Calculated properties

transition-state theory on r2SCAN+rVV10 run on non-crystalline HfO2 with 6.7 surface OH groups per square nanometer, reaction O-H* + HfCp(OMe)3 → O-Hf(OMe)3* + CpH (HfCp(OMe)3 = (cyclopentadienyl)trimethoxohafnium) at a full inhibitor layer of butanethiol (bound by BuSH + OH* → C4H9S* + H2O; 3.3 per nm²), less one molecule per cell,, 1.19 nm² supercell, gas pressure 10 Pa (remark: not checked against measurements; one patch of a glass that a learned potential made; with estimated vibrations) finished: log₁₀ of the Arrhenius prefactor for the surface reaction starting from the adsorbed state, in s⁻¹, at 250 °C = 10.8, decadic logarithm of the rate coefficient in s⁻¹ for reaction out of the adsorbed state at 250 °C = -2.8